DFT results

formula & system & theory & result \\
\hline
solid Ta(C5Me5)(CH2tBu)2(NtBu) (CH2tBu has SMILES CC(C)(C)[CH2-]) & molecular solid, P21/c, 4 f.u. per primitive cell & rev-vdW-DF2 & ⟨Ta–N⟩ 1.804 Å; ⟨Ta–C⟩ 2.412 Å; min. intermol. C-H dist. 2.73 Å; smallest intermolecular H–H separation 2.20 Å; smallest intermolecular C–C separation 3.45 Å \\
solid Ta(NEt2)5 & molecular crystal, space group P1, 3 formula units per primitive cell, hypothetical packing copied from the Nb analogue & rev-vdW-DF2 & ⟨Ta–N⟩ 2.044 Å; smallest intermolecular H–H separation 2.08 Å; min. intermol. C-H dist. 2.72 Å; smallest intermolecular C–C separation 3.55 Å \\
solid Ta(C5H15N2Si)2(C7H7)(NtBu) (C5H15N2Si has SMILES CN(C)[N-][Si](C)(C)C, C7H7 has SMILES [CH2-]c1ccccc1) & molecular solid, P21/c, 4 f.u. per primitive cell & rev-vdW-DF2 & ⟨Ta–N⟩ 2.100 Å; ⟨Ta–C⟩ 2.237 Å; min. intermol. C-H dist. 2.74 Å; smallest intermolecular H–H separation 2.22 Å; smallest intermolecular C–C separation 3.58 Å \\